Calculated properties

At the HSE06 level, Ga on Si's site near the interface of Si3N4 on the polar faces of Al0.25Ga0.75N (3.7 Å into the amorphous Si3N4 from interface 2, the N face, (000-1), of Al0.25Ga0.75N against Si3N4, at a site bonded to 4 N) (remark: one site in one model; shallow levels aren't counted) shows a q (E<sub>VBM</sub> ≤ E<sub>F</sub> ≤ E<sub>CBM</sub>, Al<sub>0.25</sub>Ga<sub>0.75</sub>N) of -1 e.